Relaxed structures from a DFT study of these cases:
- a regular C-C bond with added H and OH near the interface of SiO2 on the polar faces of 4H-SiC (model 4)
- a regular C-C bond near the interface of SiO2 on the polar faces of 4H-SiC (model 4)

They can include metastable forms and reference structures, such as a clean host or a free molecule. Learned potentials proposed many of the starting structures, and made any amorphous part.

A periodic cell (C92H10O63Si118, charge +1, net moment 1 μB), relaxed in r2SCAN:
283
Lattice="11.0972 0 0 -0.4268 11.089 0 -0.2095 -0.4619 25.8273" pbc="T T T"
C 10.218 9.214 0.549
C 8.89 4.12 0.64
C 1.649 0.393 0.704
C 9.743 1.123 0.712
C 6.718 1.917 0.684
C 0.767 3.329 0.706
C 7.179 9.965 0.669
C 4.184 10.665 0.735
C 3.773 2.575 0.825
C 5.926 4.716 0.806
C 2.951 5.533 0.774
C -0.038 6.278 0.756
C 8.051 7.031 0.783
C 5.074 7.736 0.818
C 2.185 8.56 0.759
Si 6.319 0.152 1.247
Si 8.923 10.459 1.246
Si 0.356 1.607 1.337
Si 8.456 2.372 1.291
Si 2.484 3.817 1.349
Si 10.599 4.569 1.335
Si 1.684 6.787 1.298
Si 9.774 7.519 1.301
Si 0.808 9.747 1.304
Si 3.353 0.841 1.368
Si 7.633 5.304 1.366
Si 4.649 6.006 1.356
Si 6.774 8.239 1.369
Si 5.449 3.057 1.51
Si 3.845 8.971 1.506
C 6.354 0.129 3.189
C 0.37 1.599 3.229
C 8.476 2.35 3.207
C 10.609 4.557 3.232
C 1.668 6.79 3.216
C 9.771 7.523 3.211
C 0.801 9.726 3.211
C 8.916 10.461 3.174
C 3.36 0.847 3.261
C 5.482 3.061 3.346
C 2.496 3.813 3.252
C 7.63 5.294 3.258
C 4.661 6.018 3.26
C 6.781 8.257 3.256
C 3.814 8.987 3.343
Si 9.756 1.104 3.829
Si -0.047 6.291 3.839
Si 10.189 9.239 3.838
Si 7.206 9.985 3.835
Si 1.648 0.363 3.859
Si 6.785 1.833 3.876
Si 3.765 2.574 3.904
Si 0.79 3.324 3.862
Si 8.91 4.062 3.863
Si 5.93 4.799 3.903
Si 2.938 5.542 3.858
Si 8.067 7.025 3.861
Si 5.09 7.744 3.905
Si 2.082 8.498 3.876
Si 4.234 10.727 3.886
C 9.758 1.103 5.733
C -0.051 6.283 5.738
C 10.189 9.242 5.736
C 7.203 9.984 5.739
C 1.653 0.366 5.754
C 6.784 1.837 5.769
C 3.781 2.578 5.783
C 0.793 3.319 5.754
C 8.912 4.057 5.755
C 5.93 4.801 5.782
C 2.936 5.541 5.752
C 8.061 7.02 5.754
C 5.078 7.756 5.783
C 2.078 8.501 5.764
C 4.227 10.725 5.774
Si 8.061 0.608 6.386
Si 5.075 1.353 6.407
Si 2.075 2.095 6.393
Si 10.187 2.823 6.383
Si 7.212 3.565 6.396
Si 4.216 4.307 6.388
Si 1.225 5.046 6.37
Si 9.34 5.784 6.374
Si 6.354 6.527 6.397
Si 3.362 7.263 6.388
Si 0.369 8.008 6.377
Si 8.481 8.751 6.369
Si 5.503 9.488 6.397
Si 2.513 10.227 6.386
Si 10.612 10.966 6.369
C -0.055 -0.117 8.268
C 8.059 0.607 8.286
C 5.077 1.348 8.312
C 2.083 2.103 8.292
C 10.187 2.82 8.294
C 7.213 3.566 8.296
C 4.222 4.302 8.278
C 1.226 5.043 8.265
C 9.335 5.784 8.273
C 6.342 6.531 8.284
C 3.361 7.258 8.285
C 0.368 8.008 8.279
C 8.476 8.752 8.267
C 5.498 9.489 8.308
C 2.513 10.227 8.286
Si 1.656 0.377 8.883
Si 9.756 1.093 8.918
Si 6.792 1.84 8.919
Si 3.8 2.585 8.912
Si 0.793 3.33 8.908
Si 8.921 4.062 8.918
Si 5.927 4.803 8.894
Si 2.936 5.521 8.886
Si -0.053 6.27 8.88
Si 8.048 7.023 8.878
Si 5.062 7.763 8.916
Si 2.085 8.495 8.892
Si 10.18 9.252 8.879
Si 7.209 9.981 8.923
Si 4.213 10.713 8.936
C 8.043 7.029 10.75
C 1.657 0.385 10.763
C 9.748 1.085 10.829
C 6.804 1.841 10.81
C 3.82 2.583 10.82
C 0.788 3.331 10.817
C 8.926 4.069 10.831
C 5.929 4.808 10.774
C 2.937 5.5 10.772
C -0.047 6.269 10.764
C 5.053 7.764 10.821
C 2.084 8.488 10.781
C 10.181 9.256 10.762
C 7.202 9.984 10.834
C 4.205 10.711 10.865
Si 9.763 7.516 11.321
Si 0.801 9.74 11.345
Si 3.348 0.88 11.425
Si 0.355 1.593 11.398
Si 5.551 3.087 11.424
Si 2.512 3.771 11.417
Si 7.629 5.311 11.402
Si 4.633 6.022 11.399
Si 1.669 6.742 11.368
Si 6.774 8.256 11.426
Si 6.355 0.134 11.47
Si 8.501 2.345 11.47
Si 10.622 4.584 11.481
Si 3.761 8.977 11.487
Si 8.907 10.442 11.499
C 9.765 7.511 13.14
C 1.71 6.671 13.22
C 0.809 9.742 13.189
C 0.324 1.579 13.268
C 5.714 3.136 13.298
C 7.63 5.343 13.284
C 4.612 6.013 13.277
C 6.775 8.251 13.323
C 6.342 0.159 13.376
C 3.262 0.966 13.372
C 8.54 2.361 13.397
C 2.496 3.623 13.358
C 10.619 4.62 13.512
C 3.733 8.992 13.488
C 8.902 10.404 13.546
H 4.699 2.842 13.638
Si 8.126 7.048 13.825
Si 1.559 0.322 13.859
C 3.202 2.387 13.864
Si 5.931 4.853 13.894
Si 2.947 5.439 13.903
Si 0.002 6.479 13.948
Si 5.089 7.709 13.944
Si 1.896 8.409 13.95
Si 10.327 9.082 13.948
Si 9.767 1.089 13.983
Si 6.86 1.876 14.005
Si 0.736 3.273 13.95
Si 8.86 4.137 14.017
Si 4.186 10.778 13.973
Si 7.109 9.945 14.056
C 0.369 8.01 15.169
O 3.401 2.477 15.366
O 8.445 7.001 15.441
O 1.426 0.384 15.52
O 5.71 4.925 15.52
O 2.828 5.385 15.532
O 4.637 -0.243 15.633
O 9.998 1.212 15.632
O 6.974 1.922 15.642
O 0.911 2.953 15.623
O 8.6 4.363 15.642
O 5.361 7.508 15.559
H 3.661 1.599 15.732
O 6.686 9.882 15.675
H 2.496 2.771 15.75
Si 0.394 1.468 16.198
H 0.369 8.056 16.251
Si 8.469 5.761 16.496
Si 5.631 6.217 16.52
Si 5.409 10.275 16.625
Si 2.91 5.512 17.146
Si 6.753 1.88 17.241
O 7.064 6.044 17.313
O 9.809 5.735 17.385
O 1.455 6.119 17.533
O 4.323 6.265 17.486
O 6.254 0.394 17.594
O 5.526 2.883 17.556
O 4.793 9.24 17.725
O 0.548 1.432 17.773
O 3.194 4.104 17.898
O 8.041 2.062 18.212
Si -0.017 6.212 18.246
O -0.364 7.761 18.581
Si 4.482 3.438 18.66
O 10.49 10.378 19.156
Si 0.23 0.866 19.262
Si 4.568 9.611 19.31
O 3.937 -0.268 19.492
O 3.761 2.266 19.456
O 0.061 5.226 19.546
Si -0.021 8.946 19.631
O 5.399 4.319 19.676
O 1.583 9.002 19.742
O 10.116 1.781 19.833
Si 8.496 1.98 19.789
O 5.98 9.948 19.957
O 1.59 0.946 20.127
Si 3.209 0.975 20.211
O 2.253 6.46 20.218
O 4.026 8.346 20.165
O 7.923 3.386 20.396
Si 2.526 8.014 20.614
O 7.924 0.756 20.694
Si 1.094 5.444 20.76
Si 6.441 3.894 20.865
O 8.277 9.289 20.931
O -0.509 8.483 21.102
Si 7.062 10.33 21.06
O 1.831 4.15 21.402
O 5.802 2.595 21.577
O 8.57 6.756 21.719
O 3.638 1.107 21.772
Si 9.156 8.262 21.803
O 6.538 5.144 21.877
O 0.401 6.17 22.028
O 2.145 8.211 22.19
Si 4.581 2.175 22.529
O 6.534 10.063 22.572
Si 7.49 6.111 22.75
Si 2.46 4.378 22.904
O 3.813 3.533 22.957
Si 1.391 7.026 23.026
O 2.62 5.96 23.297
O 6.634 7.381 23.373
O 9.183 8.566 23.407
Si 6.242 8.95 23.723
O 5.216 1.543 23.884
O 8.242 5.18 23.885
O 4.636 9.033 23.94
O 7.663 2.553 24.041
O 2.972 -0.34 24.136
O 0.994 1.435 24.102
O 10.131 3.267 24.086
O 1.488 3.926 24.085
O -0.016 10.062 24.067
O 0.33 7.469 24.165
Si 10.377 8.684 24.512
Si 8.66 3.736 24.573
Si 1.475 0.007 24.674
Si 0.479 2.85 24.687
Si 6.284 2.279 24.86
Si 3.467 9.629 24.87
O 7.036 9.481 25.038
O 5.752 3.839 25.215
O 2.453 8.332 25.195
H 9.54 0.674 25.439
H 2.778 5.081 25.511
H -0.251 5.799 25.488
H 7.804 6.568 25.519
H 3.629 2.125 25.558
H 4.802 7.279 25.553

A periodic cell (C92H10O63Si118, charge +1, net moment 1 μB), relaxed in r2SCAN:
283
Lattice="11.0972 0 0 -0.4268 11.089 0 -0.2095 -0.4619 25.8273" pbc="T T T"
C 10.218 9.215 0.548
C 8.889 4.121 0.638
C 1.649 0.394 0.705
C 9.743 1.124 0.712
C 6.718 1.918 0.686
C 0.766 3.33 0.707
C 7.179 9.967 0.667
C 4.184 10.666 0.735
C 3.774 2.576 0.825
C 5.926 4.717 0.806
C 2.952 5.534 0.774
C -0.038 6.28 0.755
C 8.052 7.032 0.782
C 5.074 7.737 0.818
C 2.186 8.561 0.76
Si 6.319 0.152 1.247
Si 8.924 10.46 1.245
Si 0.356 1.608 1.338
Si 8.457 2.373 1.291
Si 10.599 4.57 1.334
Si 1.685 6.788 1.299
Si 9.775 7.521 1.3
Si 0.809 9.748 1.304
Si 3.353 0.843 1.369
Si 2.484 3.818 1.35
Si 7.633 5.305 1.365
Si 4.65 6.007 1.356
Si 6.775 8.24 1.367
Si 5.45 3.058 1.511
Si 3.846 8.972 1.507
C 6.356 0.129 3.19
C 0.371 1.6 3.23
C 8.478 2.351 3.207
C 10.611 4.559 3.231
C 1.67 6.791 3.217
C 9.773 7.525 3.211
C 0.803 9.727 3.211
C 8.918 10.462 3.174
C 3.362 0.848 3.262
C 5.484 3.062 3.346
C 2.498 3.814 3.253
C 7.632 5.295 3.257
C 4.662 6.019 3.261
C 6.782 8.258 3.256
C 3.816 8.988 3.343
Si 9.758 1.105 3.829
Si -0.045 6.292 3.84
Si 10.191 9.24 3.838
Si 7.208 9.986 3.835
Si 1.65 0.364 3.86
Si 6.786 1.834 3.876
Si 3.766 2.575 3.905
Si 0.791 3.325 3.863
Si 8.912 4.063 3.864
Si 5.932 4.801 3.903
Si 2.939 5.543 3.859
Si 8.069 7.026 3.861
Si 5.092 7.745 3.905
Si 2.083 8.499 3.877
Si 4.236 10.728 3.887
C 9.761 1.104 5.733
C -0.048 6.284 5.739
C 10.192 9.243 5.736
C 7.206 9.985 5.739
C 1.655 0.367 5.755
C 6.787 1.838 5.769
C 3.784 2.579 5.784
C 0.796 3.32 5.755
C 8.915 4.057 5.755
C 5.933 4.802 5.782
C 2.938 5.543 5.753
C 8.064 7.022 5.753
C 5.08 7.757 5.783
C 2.081 8.502 5.764
C 4.23 10.726 5.775
Si 8.065 0.608 6.386
Si 5.077 1.354 6.408
Si 2.077 2.096 6.394
Si 10.19 2.824 6.385
Si 7.215 3.566 6.396
Si 4.218 4.308 6.388
Si 1.228 5.047 6.371
Si 9.343 5.785 6.375
Si 6.357 6.529 6.396
Si 3.365 7.264 6.389
Si 0.372 8.009 6.377
Si 8.484 8.752 6.369
Si 5.506 9.49 6.397
Si 2.516 10.228 6.387
Si 10.615 10.967 6.37
C -0.05 -0.116 8.269
C 8.065 0.607 8.285
C 5.081 1.35 8.313
C 2.087 2.104 8.293
C 10.192 2.822 8.297
C 7.217 3.567 8.295
C 4.225 4.304 8.278
C 1.229 5.044 8.266
C 9.338 5.784 8.273
C 6.346 6.533 8.283
C 3.363 7.259 8.288
C 0.372 8.01 8.279
C 8.481 8.753 8.268
C 5.501 9.491 8.307
C 2.517 10.228 8.287
Si 1.659 0.378 8.886
Si 9.761 1.093 8.919
Si 6.798 1.84 8.916
Si 3.803 2.587 8.912
Si 0.798 3.332 8.913
Si 8.924 4.063 8.92
Si 5.932 4.805 8.891
Si 2.938 5.521 8.888
Si -0.049 6.272 8.881
Si 8.052 7.024 8.877
Si 5.066 7.764 8.915
Si 2.088 8.497 8.895
Si 10.185 9.253 8.881
Si 7.214 9.981 8.922
Si 4.217 10.714 8.936
C 8.048 7.029 10.75
C 1.662 0.388 10.765
C 9.755 1.085 10.83
C 6.813 1.839 10.806
C 3.826 2.585 10.822
C 0.795 3.333 10.823
C 8.93 4.069 10.833
C 5.934 4.811 10.77
C 2.939 5.499 10.776
C -0.043 6.272 10.763
C 5.057 7.765 10.821
C 2.087 8.49 10.785
C 10.187 9.258 10.764
C 7.207 9.984 10.832
C 4.21 10.712 10.866
Si 9.768 7.519 11.322
Si 3.352 0.882 11.425
Si 0.36 1.596 11.407
Si 5.562 3.087 11.41
Si 2.517 3.77 11.43
Si 7.633 5.312 11.401
Si 4.635 6.022 11.395
Si 1.672 6.744 11.37
Si 6.779 8.256 11.424
Si 0.806 9.745 11.354
Si 6.361 0.134 11.465
Si 8.511 2.343 11.472
Si 10.627 4.588 11.485
Si 3.765 8.978 11.488
Si 8.912 10.443 11.5
C 9.767 7.515 13.142
C 1.712 6.674 13.223
C 0.816 9.753 13.2
C 0.33 1.584 13.271
C 5.727 3.133 13.282
C 7.629 5.342 13.289
C 4.61 6.011 13.272
C 6.778 8.248 13.32
C 6.349 0.157 13.371
C 3.272 0.971 13.375
C 8.551 2.356 13.402
C 2.503 3.617 13.388
C 10.622 4.627 13.493
C 3.739 8.991 13.495
C 8.903 10.4 13.539
H 4.695 2.823 13.564
Si 8.13 7.048 13.827
Si 1.566 0.341 13.876
C 3.236 2.391 13.864
Si 5.928 4.849 13.88
Si 2.942 5.44 13.907
Si 0.002 6.478 13.945
Si 5.094 7.703 13.939
Si 10.331 9.086 13.95
Si 9.78 1.077 13.998
Si 6.871 1.872 13.994
Si 0.728 3.278 13.987
Si 8.871 4.133 14.011
Si 1.896 8.412 13.956
Si 7.114 9.942 14.049
Si 4.192 10.778 13.965
C 0.368 8.008 15.172
O 3.539 2.41 15.387
O 8.444 6.995 15.446
O 1.457 0.438 15.528
O 5.639 4.866 15.514
O 2.837 5.385 15.537
O 5.376 7.472 15.548
O 4.648 -0.212 15.63
O 10.009 1.139 15.644
O 6.947 1.933 15.637
O 0.744 3.014 15.625
O 8.595 4.353 15.634
H 3.838 1.51 15.689
H 4.22 3.071 15.661
O 6.676 9.87 15.666
Si 0.401 1.515 16.198
H 0.364 8.053 16.253
Si 8.463 5.746 16.489
Si 5.606 6.182 16.512
Si 5.412 10.276 16.622
Si 6.736 1.881 17.238
Si 2.887 5.506 17.152
O 7.042 5.995 17.287
O 9.787 5.723 17.397
O 5.443 2.84 17.503
O 1.434 6.114 17.531
O 4.308 6.26 17.485
O 6.283 0.384 17.595
O 4.777 9.247 17.712
O 0.544 1.446 17.778
O 3.185 4.111 17.92
O 7.993 2.12 18.229
Si -0.035 6.203 18.249
O -0.38 7.753 18.582
Si 4.462 3.423 18.668
O 10.483 10.374 19.145
Si 0.223 0.863 19.25
Si 4.559 9.605 19.303
O 3.939 -0.266 19.498
O 3.75 2.269 19.487
O 5.439 4.285 19.641
O 0.048 5.219 19.55
Si -0.03 8.944 19.623
O 1.575 8.996 19.729
O 10.098 1.766 19.826
Si 8.484 1.984 19.797
O 5.979 9.92 19.947
O 1.578 0.934 20.132
O 4.014 8.337 20.149
Si 3.195 0.967 20.223
O 2.242 6.454 20.213
O 7.938 3.383 20.44
Si 2.516 8.008 20.604
O 7.894 0.752 20.678
Si 1.084 5.44 20.761
Si 6.446 3.888 20.872
O 8.279 9.296 20.931
O -0.511 8.482 21.099
Si 7.052 10.323 21.052
O 1.824 4.147 21.405
O 5.786 2.6 21.583
O 8.563 6.76 21.715
O 3.628 1.097 21.783
Si 9.155 8.264 21.802
O 6.524 5.153 21.869
O 0.395 6.17 22.03
O 2.14 8.211 22.18
Si 4.569 2.17 22.536
O 6.524 10.059 22.565
Si 7.483 6.112 22.746
Si 2.451 4.379 22.907
O 3.797 3.525 22.968
Si 1.389 7.028 23.021
O 2.619 5.963 23.292
O 6.63 7.381 23.374
O 9.183 8.567 23.406
Si 6.238 8.95 23.722
O 5.212 1.54 23.889
O 8.236 5.175 23.876
O 4.633 9.032 23.94
O 7.658 2.55 24.039
O 2.97 -0.342 24.136
O 1.004 1.441 24.103
O 10.125 3.258 24.085
O 1.472 3.941 24.087
O -0.021 10.07 24.068
O 0.331 7.476 24.162
Si 10.376 8.688 24.51
Si 8.656 3.734 24.57
Si 1.474 0.011 24.675
Si 0.476 2.852 24.688
Si 6.281 2.278 24.861
Si 3.466 9.629 24.872
O 7.033 9.484 25.035
O 5.751 3.839 25.215
O 2.453 8.332 25.197
H 9.542 0.676 25.439
H 2.779 5.082 25.512
H -0.249 5.8 25.487
H 7.805 6.568 25.518
H 3.629 2.126 25.559
H 4.801 7.279 25.553

A periodic cell (C92H10O63Si118, charge -1, net moment 1 μB), relaxed in r2SCAN:
283
Lattice="11.0972 0 0 -0.4268 11.089 0 -0.2095 -0.4619 25.8273" pbc="T T T"
C 8.887 4.111 0.633
C 10.22 9.209 0.551
C 1.651 0.387 0.699
C 9.742 1.116 0.706
C 6.713 1.909 0.672
C 0.766 3.323 0.697
C -0.04 6.272 0.749
C 7.18 9.959 0.682
C 4.184 10.66 0.733
C 3.773 2.569 0.816
C 5.924 4.708 0.794
C 2.951 5.528 0.763
C 8.052 7.027 0.778
C 5.076 7.731 0.815
C 2.186 8.554 0.76
Si 6.319 0.147 1.251
Si 0.356 1.603 1.333
Si 8.452 2.364 1.285
Si 2.484 3.811 1.342
Si 10.597 4.562 1.329
Si 1.684 6.781 1.294
Si 9.776 7.515 1.3
Si 0.81 9.743 1.305
Si 8.926 10.453 1.251
Si 3.354 0.837 1.367
Si 7.632 5.298 1.358
Si 4.65 6 1.35
Si 6.777 8.233 1.373
Si 5.451 3.05 1.504
Si 3.848 8.965 1.506
C 6.358 0.126 3.187
C 0.372 1.595 3.221
C 8.478 2.345 3.199
C 2.499 3.809 3.241
C 10.611 4.554 3.222
C 7.632 5.291 3.248
C 1.672 6.787 3.207
C 9.774 7.521 3.206
C 0.805 9.724 3.205
C 8.922 10.458 3.172
C 3.364 0.844 3.255
C 5.486 3.056 3.337
C 4.665 6.014 3.251
C 6.786 8.253 3.254
C 3.821 8.983 3.338
Si 9.759 1.101 3.831
Si -0.044 6.288 3.836
Si 10.194 9.237 3.84
Si 7.213 9.983 3.839
Si 1.652 0.361 3.858
Si 6.788 1.83 3.879
Si 3.769 2.571 3.902
Si 0.792 3.322 3.858
Si 8.911 4.058 3.861
Si 5.934 4.795 3.901
Si 2.942 5.538 3.854
Si 8.071 7.021 3.863
Si 5.097 7.739 3.905
Si 2.086 8.496 3.872
Si 4.24 10.725 3.888
C 1.659 0.366 5.742
C 9.764 1.102 5.726
C 0.798 3.32 5.74
C 8.915 4.054 5.745
C 2.943 5.541 5.737
C -0.047 6.283 5.724
C 8.067 7.017 5.748
C 2.085 8.502 5.748
C 10.196 9.243 5.729
C 7.214 9.983 5.734
C 6.791 1.835 5.765
C 3.788 2.577 5.773
C 5.937 4.796 5.773
C 5.09 7.752 5.773
C 4.238 10.725 5.766
Si 8.069 0.608 6.396
Si 5.082 1.353 6.414
Si 2.08 2.096 6.389
Si 10.191 2.823 6.383
Si 7.216 3.561 6.403
Si 4.222 4.305 6.387
Si 1.231 5.049 6.361
Si 9.346 5.781 6.374
Si 6.361 6.519 6.402
Si 3.373 7.266 6.378
Si 0.377 8.009 6.372
Si 8.49 8.747 6.374
Si 5.515 9.486 6.398
Si 2.523 10.23 6.381
Si -0.476 10.968 6.374
C 1.234 5.053 8.239
C -0.039 -0.112 8.263
C 8.071 0.608 8.29
C 5.085 1.353 8.31
C 2.087 2.111 8.272
C 10.191 2.823 8.279
C 7.218 3.561 8.296
C 4.226 4.303 8.267
C 9.342 5.78 8.261
C 6.351 6.516 8.284
C 3.376 7.269 8.255
C 0.38 8.013 8.259
C 8.491 8.745 8.263
C 5.519 9.485 8.294
C 2.531 10.235 8.265
Si 1.679 0.387 8.887
Si 9.772 1.098 8.932
Si 6.798 1.838 8.944
Si 3.795 2.589 8.922
Si 0.796 3.342 8.898
Si 8.926 4.059 8.927
Si 5.927 4.785 8.915
Si 2.944 5.539 8.866
Si -0.045 6.276 8.873
Si 8.058 7.012 8.886
Si 5.077 7.76 8.913
Si 2.101 8.506 8.874
Si 10.197 9.255 8.883
Si 7.23 9.977 8.931
Si 4.236 10.71 8.936
C 1.698 0.402 10.75
C 2.944 5.539 10.72
C -0.043 6.282 10.739
C 8.052 7.008 10.75
C 2.106 8.508 10.738
C 9.777 1.096 10.829
C 6.807 1.835 10.834
C 3.791 2.596 10.812
C 0.784 3.358 10.77
C 8.925 4.066 10.824
C 5.918 4.771 10.8
C 5.078 7.756 10.802
C 10.207 9.264 10.751
C 7.242 9.976 10.827
C 4.247 10.702 10.835
Si 1.673 6.777 11.333
Si 9.775 7.525 11.319
Si 0.836 9.764 11.334
Si 0.401 1.624 11.4
Si 2.485 3.841 11.405
Si 7.616 5.283 11.42
Si 4.631 6.017 11.393
Si 6.799 8.25 11.422
Si 6.392 0.108 11.484
Si 3.406 0.874 11.451
Si 8.52 2.341 11.498
Si 5.496 3.036 11.468
Si 10.62 4.599 11.483
Si 3.784 8.969 11.47
Si 8.949 10.457 11.519
C 9.754 7.543 13.131
C 0.427 1.649 13.23
C 1.676 6.796 13.167
C 0.877 9.827 13.154
C 2.356 3.955 13.251
C 7.55 5.269 13.301
C 4.599 5.999 13.263
C 6.807 8.238 13.308
C 6.421 0.09 13.384
C 3.523 0.916 13.371
C 8.555 2.35 13.411
C 5.453 2.914 13.395
C 3.775 8.925 13.435
C 10.582 4.663 13.467
C 8.974 10.434 13.538
H 3.093 3.243 13.681
Si 8.117 7.011 13.809
Si 1.701 0.425 13.871
Si 5.808 4.735 13.917
Si 2.876 5.586 13.866
Si -0.004 6.519 13.918
Si 5.122 7.678 13.91
Si 1.907 8.479 13.917
Si 10.383 9.143 13.922
Si 6.876 1.813 14.031
C 4.274 2.113 13.992
Si 0.755 3.357 13.964
Si 8.859 4.121 14.018
Si 4.27 10.659 13.974
Si 9.903 1.129 14.056
Si 7.208 9.923 14.065
H 4.113 2.232 15.063
C 0.393 8.052 15.14
O 1.396 0.271 15.447
O 8.455 6.985 15.421
O 5.642 4.887 15.546
O 2.835 5.541 15.507
O 5.414 7.497 15.525
O 10.225 1.279 15.615
O 0.823 3.123 15.57
O 8.608 4.359 15.648
O 4.314 10.574 15.61
O 7.029 1.902 15.666
O 6.841 9.838 15.698
H 0.371 8.133 16.22
Si 0.785 1.588 16.32
Si 8.48 5.755 16.481
Si 5.634 6.215 16.503
Si 5.518 10.179 16.617
O 2.356 1.783 16.981
Si 2.929 5.572 17.114
Si 6.788 1.834 17.263
O 7.067 6.03 17.29
H 2.42 2.644 17.397
O 9.807 5.778 17.393
O 4.337 6.332 17.478
O 6.304 0.337 17.574
O 5.577 2.86 17.582
O 1.472 6.149 17.555
O 0.073 1.441 17.798
O 4.927 9.17 17.769
O 3.26 4.193 17.917
Si -0.007 6.245 18.235
O 8.028 2.031 18.306
Si 4.532 3.461 18.645
O -0.339 7.792 18.604
Si 0.149 0.901 19.273
Si 4.595 9.633 19.298
O 10.44 10.39 19.286
O 3.965 -0.236 19.415
O 3.804 2.352 19.521
O 0.062 5.263 19.547
O 5.449 4.358 19.661
Si -0.029 8.97 19.671
O 1.574 9.052 19.805
Si 8.499 1.987 19.872
O 1.592 0.993 20.029
O 10.099 1.781 20.049
O 5.973 9.976 20.016
Si 3.203 1.001 20.119
O 2.256 6.5 20.243
O 4.023 8.397 20.191
O 7.929 3.405 20.471
Si 2.53 8.053 20.638
O 7.888 0.783 20.795
Si 1.099 5.469 20.752
Si 6.435 3.91 20.877
O 8.268 9.295 20.974
O 10.583 8.445 21.133
Si 7.058 10.348 21.105
O 1.837 4.168 21.385
O 5.77 2.625 21.589
O 3.626 1.073 21.714
O 8.552 6.75 21.736
Si 9.149 8.254 21.819
O 6.503 5.152 21.911
O 0.411 6.162 22.047
O 2.157 8.217 22.226
Si 4.543 2.142 22.496
O 6.536 10.061 22.617
Si 7.477 6.102 22.766
Si 2.439 4.371 22.895
O 3.753 3.473 22.984
Si 1.402 7.02 23.035
O 2.63 5.948 23.308
O 6.633 7.369 23.411
O 9.179 8.546 23.43
Si 6.243 8.939 23.744
O 5.196 1.521 23.862
O 8.241 5.164 23.891
O 7.643 2.539 24.035
O 4.636 9.014 23.954
O 2.973 -0.351 24.133
O 1.017 1.436 24.099
O 10.108 3.217 24.084
O 1.431 3.952 24.064
O -0.022 10.061 24.069
O 0.339 7.466 24.178
Si 10.381 8.676 24.516
Si 8.647 3.714 24.568
Si 1.478 0.002 24.67
Si 0.469 2.842 24.677
Si 6.258 2.262 24.839
Si 3.466 9.621 24.871
O 7.036 9.476 25.055
O 5.735 3.825 25.203
O 2.454 8.326 25.198
H 9.539 0.663 25.434
H 3.628 2.118 25.55
H 2.779 5.077 25.5
H -0.252 5.795 25.482
H 7.806 6.569 25.515
H 4.808 7.276 25.55
